HSE06 on r2SCAN geometries predicts that an O atom (bonded to 2 In and 1 Ga; 3.95 Å from the defect) at an O vacancy (charge +2; the missing O was bonded to 3 In and 1 Zn; nearest metals In at 2.2 Å, In at 2.4 Å, In at 2.8 Å, In at 3.3 Å and Zn at 3.5 Å) in amorphous InGaZnO4 of low density (5.53 g/cm³) (remark: such values missed their lab check; a learned potential made the glass; includes a lasting rearrangement of the glass) has a quadrupole coupling C_Q of ¹⁷O of 5.51 MHz.